Relaxed structures from a DFT study of B on C's site at the C core of the Lomer edge dislocation in SiC (F-43m)

They can include metastable forms and reference structures, such as a clean host or a free molecule. Learned potentials proposed many of the starting structures, and made any amorphous part.

The defect in the dipole's cell (BC279Si280, charge -1), relaxed in r2SCAN:
560
Lattice="15.3561 -15.482 -1.5404 15.3562 15.482 1.5401 0 0 12.3218" pbc="T T T"
Si 15.314 -13.818 0
C 16.972 -12.722 0
C 13.922 -12.645 0
Si 15.749 -9.396 0
Si 18.829 -9.443 0
Si 12.738 -9.32 0
Si 9.729 -9.209 0
C 20.431 -8.356 0
C 14.277 -8.263 0
C 17.314 -8.304 0
C 8.187 -8.194 0
C 11.27 -8.206 0
Si 6.648 -5.161 0
Si 9.725 -5.162 0
Si 12.734 -5.072 0
Si 15.731 -4.989 0
Si 18.821 -4.949 -0.001
Si 21.966 -4.887 -0.006
Si 25.118 -4.879 -0.001
C 8.187 -4.176 0
C 5.178 -4.059 0
C 11.196 -4.058 0
C 14.163 -3.906 0
C 17.212 -3.861 0
C 20.333 -3.795 -0.001
C 26.76 -3.818 -0.014
C 23.52 -3.721 -0.011
Si 7.037 -1.039 0
Si 9.337 -1.04 0
Si 4.176 -0.677 0
Si 12.197 -0.677 0
Si 1.124 -0.582 0.001
Si 15.249 -0.582 0
Si 18.355 -0.515 0.001
Si 28.728 -0.513 0.004
Si 21.554 -0.369 0.006
Si 25.538 -0.355 -0.015
C 15.073 -14.901 1.541
Si 14.076 -11.562 1.541
Si 17.124 -11.631 1.54
C 18.761 -10.561 1.54
C 15.667 -10.486 1.541
C 12.678 -10.371 1.541
Si 8.187 -7.183 1.54
Si 11.272 -7.187 1.54
Si 14.287 -7.196 1.54
Si 17.326 -7.193 1.54
Si 20.436 -7.205 1.54
Si 23.543 -7.207 1.54
C 6.64 -6.176 1.54
C 9.734 -6.175 1.54
C 12.777 -6.118 1.54
C 15.787 -6.082 1.54
C 18.866 -6.077 1.54
C 21.984 -6.043 1.54
Si 8.187 -3.174 1.54
Si 5.251 -3.016 1.54
Si 11.123 -3.016 1.54
Si 14.038 -2.821 1.54
Si 17.09 -2.758 1.54
Si 20.242 -2.666 1.54
Si 26.832 -2.679 1.54
Si 23.522 -2.546 1.54
C 6.772 -2.049 1.54
C 9.603 -2.049 1.54
C 3.933 -1.758 1.54
C 12.443 -1.758 1.54
C 15.459 -1.67 1.54
C 18.545 -1.612 1.54
C 28.551 -1.61 1.54
C 21.727 -1.487 1.54
B 25.273 -1.495 1.54
Si 6.234 1.435 1.54
Si 10.14 1.435 1.54
Si 3.048 1.599 1.54
Si 13.327 1.598 1.54
Si 16.418 1.662 1.54
Si 19.44 1.758 1.54
Si 27.653 1.76 1.54
Si 22.259 2.084 1.54
Si 24.834 2.08 1.54
C 8.188 2.408 1.54
C 4.781 2.655 1.54
C 11.595 2.654 1.54
C 14.762 2.757 1.54
C 17.815 2.83 1.54
C 20.702 3.048 1.54
C 26.388 3.052 1.54
C 23.545 3.325 1.54
Si 6.623 5.944 1.54
Si 9.753 5.945 1.54
Si 12.903 6.038 1.54
Si 15.984 6.084 1.54
Si 18.994 6.162 1.54
Si 22.002 6.274 1.54
C 8.187 7.106 1.54
C 11.299 7.125 1.54
C 14.419 7.174 1.54
C 17.455 7.217 1.54
C 20.46 7.275 1.54
Si 18.995 10.41 1.54
Si 12.909 10.526 1.534
Si 15.997 10.493 1.54
C 14.518 11.619 1.54
C 17.568 11.575 1.54
Si 15.313 -13.818 3.08
C 16.971 -12.723 3.081
C 13.921 -12.643 3.084
Si 15.749 -9.396 3.081
Si 18.829 -9.443 3.081
Si 12.738 -9.319 3.08
Si 9.729 -9.207 3.08
C 20.431 -8.356 3.081
C 14.277 -8.263 3.081
C 17.314 -8.304 3.081
C 8.187 -8.193 3.081
C 11.27 -8.205 3.081
Si 6.648 -5.161 3.08
Si 9.725 -5.162 3.08
Si 12.734 -5.072 3.08
Si 15.731 -4.989 3.08
Si 18.821 -4.949 3.081
Si 21.966 -4.887 3.086
Si 25.118 -4.879 3.081
C 8.187 -4.176 3.08
C 5.178 -4.058 3.08
C 11.196 -4.058 3.08
C 14.163 -3.906 3.08
C 17.212 -3.861 3.08
C 20.333 -3.795 3.081
C 26.76 -3.818 3.094
C 23.52 -3.721 3.092
Si 7.037 -1.039 3.08
Si 9.337 -1.04 3.08
Si 4.176 -0.677 3.08
Si 12.197 -0.677 3.08
Si 1.124 -0.582 3.079
Si 15.249 -0.582 3.08
Si 18.355 -0.515 3.079
Si 28.728 -0.513 3.076
Si 21.554 -0.369 3.074
Si 25.538 -0.355 3.095
C 5.898 0.377 3.08
C 10.477 0.376 3.081
C 2.801 0.516 3.081
C 13.575 0.515 3.08
C 16.662 0.577 3.081
C 19.758 0.676 3.081
C 27.346 0.696 3.092
C 22.727 1.072 3.083
C 24.366 1.098 3.1
Si 8.188 3.577 3.081
Si 4.908 3.761 3.081
Si 11.468 3.76 3.081
Si 14.608 3.85 3.081
Si 17.658 3.917 3.08
Si 20.61 4.099 3.08
Si 26.479 4.099 3.08
Si 23.544 4.286 3.081
C 6.597 4.781 3.081
C 9.779 4.78 3.081
C 12.971 4.919 3.081
C 16.067 4.991 3.081
C 19.054 5.108 3.081
C 22.013 5.271 3.081
C 25.074 5.271 3.081
Si 11.295 8.279 3.081
Si 14.405 8.287 3.081
Si 17.443 8.286 3.08
Si 20.458 8.295 3.08
C 9.742 9.441 3.08
C 12.866 9.4 3.08
C 15.944 9.398 3.08
C 18.953 9.364 3.08
Si 14.638 12.726 3.08
Si 17.692 12.661 3.08
C 16.275 13.812 3.08
C 15.066 -14.904 4.62
Si 14.076 -11.561 4.622
Si 17.123 -11.631 4.621
C 18.76 -10.561 4.621
C 15.666 -10.486 4.622
C 12.679 -10.37 4.622
Si 8.187 -7.182 4.62
Si 11.272 -7.186 4.62
Si 14.288 -7.195 4.621
Si 17.326 -7.192 4.621
Si 20.435 -7.208 4.623
Si 23.543 -7.21 4.622
C 6.64 -6.175 4.621
C 9.734 -6.175 4.621
C 12.778 -6.117 4.621
C 15.787 -6.082 4.621
C 18.866 -6.077 4.621
C 21.982 -6.047 4.625
Si 8.187 -3.174 4.621
Si 5.249 -3.016 4.621
Si 11.124 -3.016 4.621
Si 14.041 -2.821 4.621
Si 17.098 -2.758 4.62
Si 20.26 -2.668 4.618
Si 26.822 -2.669 4.616
Si 23.552 -2.543 4.615
C 6.771 -2.049 4.621
C 9.603 -2.049 4.621
C 3.929 -1.759 4.621
C 12.445 -1.759 4.621
C 15.464 -1.67 4.621
C 18.558 -1.611 4.62
C 28.525 -1.611 4.619
C 21.771 -1.481 4.62
Si 6.233 1.435 4.621
Si 10.14 1.435 4.621
Si 3.047 1.598 4.621
Si 13.328 1.597 4.621
Si 16.418 1.662 4.621
Si 19.44 1.758 4.62
Si 27.654 1.765 4.621
Si 22.256 2.087 4.62
Si 24.831 2.097 4.624
C 8.188 2.408 4.621
C 4.78 2.655 4.621
C 11.595 2.654 4.621
C 14.762 2.756 4.621
C 17.815 2.83 4.621
C 20.7 3.05 4.622
C 26.389 3.055 4.625
C 23.539 3.333 4.628
Si 6.622 5.944 4.621
Si 9.753 5.945 4.621
Si 12.903 6.038 4.621
Si 15.984 6.084 4.621
Si 18.994 6.162 4.621
Si 22.001 6.275 4.621
C 8.187 7.106 4.621
C 11.299 7.125 4.621
C 14.419 7.174 4.621
C 17.455 7.217 4.621
C 20.46 7.276 4.621
Si 18.995 10.411 4.62
Si 12.909 10.526 4.626
Si 15.997 10.493 4.621
C 14.518 11.619 4.621
C 17.567 11.575 4.621
C 25.314 -1.479 4.651
Si 15.31 -13.82 6.161
C 16.968 -12.724 6.161
C 13.917 -12.648 6.161
Si 15.749 -9.395 6.161
Si 18.828 -9.444 6.162
Si 12.738 -9.317 6.161
Si 9.729 -9.204 6.161
C 20.43 -8.358 6.162
C 14.278 -8.262 6.161
C 17.315 -8.304 6.161
C 8.186 -8.192 6.161
C 11.271 -8.204 6.161
Si 6.648 -5.161 6.161
Si 9.725 -5.161 6.161
Si 12.735 -5.071 6.161
Si 15.733 -4.988 6.161
Si 18.824 -4.949 6.161
Si 21.969 -4.883 6.16
Si 25.121 -4.884 6.16
C 8.187 -4.176 6.161
C 5.177 -4.058 6.161
C 11.197 -4.058 6.161
C 14.164 -3.906 6.161
C 17.216 -3.86 6.161
C 20.34 -3.792 6.161
C 26.747 -3.796 6.163
C 23.543 -3.699 6.162
Si 7.036 -1.039 6.161
Si 9.336 -1.04 6.161
Si 4.174 -0.677 6.161
Si 12.198 -0.677 6.161
Si 1.12 -0.583 6.16
Si 15.251 -0.583 6.161
Si 18.358 -0.516 6.16
Si 28.726 -0.516 6.159
Si 21.556 -0.367 6.158
Si 25.532 -0.369 6.166
C 5.896 0.376 6.161
C 10.478 0.376 6.161
C 2.798 0.515 6.161
C 13.576 0.514 6.161
C 16.664 0.576 6.161
C 19.761 0.674 6.161
C 27.327 0.678 6.163
C 22.726 1.071 6.162
C 24.365 1.074 6.163
Si 8.188 3.576 6.161
Si 4.907 3.761 6.161
Si 11.468 3.76 6.161
Si 14.608 3.849 6.161
Si 17.658 3.917 6.161
Si 20.609 4.1 6.161
Si 26.479 4.103 6.162
Si 23.541 4.293 6.164
C 6.596 4.78 6.161
C 9.779 4.78 6.161
C 12.971 4.918 6.161
C 16.067 4.991 6.161
C 19.053 5.109 6.161
C 22.01 5.275 6.163
C 25.074 5.274 6.162
Si 11.296 8.276 6.162
Si 14.406 8.285 6.163
Si 17.443 8.286 6.161
Si 20.457 8.296 6.161
C 9.742 9.438 6.163
C 12.869 9.395 6.166
C 15.944 9.397 6.161
C 18.953 9.365 6.161
Si 14.628 12.723 6.159
Si 17.687 12.661 6.16
C 16.265 13.812 6.16
C 15.066 -14.904 7.701
Si 14.075 -11.561 7.7
Si 17.123 -11.632 7.701
C 18.759 -10.562 7.701
C 15.666 -10.486 7.7
C 12.679 -10.37 7.7
Si 8.187 -7.182 7.702
Si 11.272 -7.186 7.702
Si 14.288 -7.195 7.701
Si 17.327 -7.192 7.701
Si 20.436 -7.206 7.701
Si 23.544 -7.211 7.701
C 6.64 -6.175 7.702
C 9.734 -6.175 7.701
C 12.778 -6.117 7.701
C 15.788 -6.081 7.701
C 18.868 -6.076 7.701
C 21.988 -6.041 7.701
Si 8.187 -3.174 7.701
Si 5.248 -3.016 7.701
Si 11.124 -3.016 7.701
Si 14.042 -2.821 7.701
Si 17.099 -2.759 7.701
Si 20.261 -2.667 7.701
Si 26.825 -2.67 7.701
Si 23.549 -2.542 7.701
C 6.771 -2.049 7.701
C 9.603 -2.049 7.701
C 3.928 -1.759 7.701
C 12.445 -1.759 7.701
C 15.465 -1.67 7.701
C 18.56 -1.612 7.701
C 28.525 -1.612 7.701
C 21.773 -1.481 7.701
C 25.313 -1.48 7.701
Si 6.232 1.434 7.701
Si 10.141 1.434 7.701
Si 3.045 1.597 7.701
Si 13.328 1.597 7.701
Si 16.419 1.661 7.701
Si 19.441 1.757 7.701
Si 27.647 1.759 7.701
Si 22.257 2.086 7.701
Si 24.833 2.088 7.701
C 8.188 2.407 7.701
C 4.779 2.654 7.701
C 11.596 2.653 7.701
C 14.763 2.756 7.701
C 17.816 2.829 7.701
C 20.701 3.049 7.701
C 26.387 3.053 7.701
C 23.543 3.327 7.701
Si 6.622 5.943 7.702
Si 9.753 5.943 7.702
Si 12.903 6.037 7.702
Si 15.984 6.083 7.702
Si 18.993 6.163 7.701
Si 22 6.279 7.701
C 8.187 7.105 7.702
C 11.299 7.123 7.702
C 14.419 7.172 7.703
C 17.454 7.217 7.701
C 20.458 7.278 7.701
Si 18.994 10.411 7.701
Si 12.907 10.53 7.701
Si 15.996 10.493 7.701
C 14.514 11.62 7.701
C 17.565 11.576 7.701
Si 15.313 -13.818 9.242
C 16.97 -12.723 9.241
C 13.921 -12.643 9.238
Si 15.749 -9.396 9.241
Si 18.828 -9.444 9.24
Si 12.738 -9.319 9.241
Si 9.729 -9.207 9.241
C 20.43 -8.358 9.24
C 14.277 -8.263 9.241
C 17.314 -8.304 9.241
C 8.187 -8.193 9.241
C 11.27 -8.205 9.241
Si 6.648 -5.161 9.242
Si 9.725 -5.161 9.242
Si 12.735 -5.071 9.242
Si 15.733 -4.988 9.242
Si 18.824 -4.949 9.242
Si 21.969 -4.883 9.242
Si 25.121 -4.884 9.242
C 8.187 -4.176 9.242
C 5.177 -4.058 9.242
C 11.197 -4.058 9.242
C 14.164 -3.906 9.241
C 17.215 -3.86 9.241
C 20.34 -3.792 9.241
C 26.747 -3.796 9.24
C 23.543 -3.699 9.24
Si 7.036 -1.039 9.241
Si 9.337 -1.04 9.241
Si 4.174 -0.677 9.242
Si 12.198 -0.677 9.241
Si 1.12 -0.583 9.242
Si 15.252 -0.583 9.241
Si 18.358 -0.516 9.242
Si 28.726 -0.516 9.243
Si 21.556 -0.367 9.244
Si 25.532 -0.369 9.237
C 5.896 0.376 9.241
C 10.478 0.376 9.241
C 2.797 0.515 9.242
C 13.576 0.514 9.241
C 16.664 0.576 9.241
C 19.761 0.674 9.242
C 27.327 0.678 9.24
C 22.726 1.071 9.241
C 24.365 1.074 9.239
Si 8.188 3.575 9.241
Si 4.907 3.76 9.241
Si 11.468 3.759 9.241
Si 14.609 3.849 9.241
Si 17.659 3.917 9.241
Si 20.61 4.1 9.241
Si 26.479 4.103 9.24
Si 23.541 4.293 9.239
C 6.596 4.779 9.241
C 9.779 4.779 9.241
C 12.972 4.917 9.241
C 16.068 4.99 9.241
C 19.054 5.108 9.241
C 22.01 5.275 9.239
C 25.074 5.274 9.24
Si 11.296 8.275 9.241
Si 14.405 8.286 9.241
Si 17.442 8.286 9.242
Si 20.457 8.297 9.242
C 9.743 9.44 9.241
C 12.864 9.402 9.242
C 15.942 9.398 9.242
C 18.952 9.365 9.242
Si 14.629 12.723 9.241
Si 17.686 12.661 9.241
C 16.264 13.812 9.241
C 15.073 -14.902 10.781
Si 14.076 -11.562 10.781
Si 17.124 -11.631 10.781
C 18.761 -10.561 10.781
C 15.667 -10.486 10.781
C 12.678 -10.371 10.781
Si 8.187 -7.183 10.782
Si 11.272 -7.187 10.782
Si 14.287 -7.196 10.782
Si 17.326 -7.193 10.781
Si 20.435 -7.208 10.779
Si 23.543 -7.211 10.78
C 6.64 -6.175 10.782
C 9.734 -6.175 10.782
C 12.777 -6.118 10.782
C 15.787 -6.082 10.781
C 18.866 -6.077 10.781
C 21.982 -6.047 10.777
Si 8.187 -3.174 10.782
Si 5.249 -3.016 10.782
Si 11.124 -3.016 10.782
Si 14.041 -2.821 10.782
Si 17.098 -2.758 10.782
Si 20.26 -2.668 10.784
Si 26.822 -2.67 10.786
Si 23.552 -2.544 10.787
C 6.771 -2.049 10.782
C 9.603 -2.049 10.782
C 3.929 -1.758 10.782
C 12.445 -1.758 10.782
C 15.464 -1.67 10.782
C 18.558 -1.611 10.782
C 28.526 -1.612 10.783
C 21.771 -1.481 10.783
C 25.314 -1.479 10.751
Si 6.233 1.435 10.782
Si 10.14 1.434 10.782
Si 3.046 1.598 10.782
Si 13.328 1.597 10.782
Si 16.418 1.662 10.782
Si 19.44 1.758 10.783
Si 27.655 1.765 10.781
Si 22.256 2.086 10.782
Si 24.831 2.097 10.778
C 8.188 2.407 10.782
C 4.78 2.655 10.782
C 11.595 2.653 10.782
C 14.762 2.756 10.782
C 17.815 2.83 10.781
C 20.7 3.05 10.78
C 26.389 3.055 10.778
C 23.539 3.333 10.774
Si 6.622 5.943 10.781
Si 9.753 5.943 10.781
Si 12.903 6.037 10.781
Si 15.985 6.083 10.781
Si 18.994 6.162 10.782
Si 22.002 6.275 10.782
C 8.187 7.105 10.781
C 11.299 7.123 10.781
C 14.42 7.172 10.78
C 17.455 7.217 10.781
C 20.46 7.276 10.782
Si 18.994 10.411 10.782
Si 12.907 10.53 10.782
Si 15.996 10.493 10.782
C 14.514 11.62 10.782
C 17.565 11.576 10.782
C 5.898 0.377 12.322
C 10.477 0.376 12.322
C 2.801 0.516 12.322
C 13.575 0.515 12.322
C 16.662 0.577 12.322
C 19.758 0.676 12.321
C 27.346 0.696 12.31
C 22.727 1.072 12.319
C 24.366 1.098 12.302
Si 8.188 3.576 12.322
Si 4.908 3.761 12.322
Si 11.468 3.76 12.322
Si 14.608 3.849 12.322
Si 17.658 3.917 12.322
Si 20.61 4.099 12.322
Si 26.479 4.099 12.322
Si 23.544 4.286 12.321
C 6.597 4.78 12.322
C 9.779 4.78 12.322
C 12.971 4.919 12.322
C 16.067 4.991 12.322
C 19.054 5.108 12.322
C 22.013 5.271 12.322
C 25.074 5.271 12.321
Si 11.296 8.275 12.321
Si 14.406 8.284 12.32
Si 17.443 8.285 12.322
Si 20.458 8.295 12.322
C 9.742 9.438 12.32
C 12.869 9.395 12.317
C 15.944 9.397 12.321
C 18.953 9.364 12.322
Si 14.629 12.723 12.324
Si 17.687 12.661 12.322
C 16.266 13.812 12.322
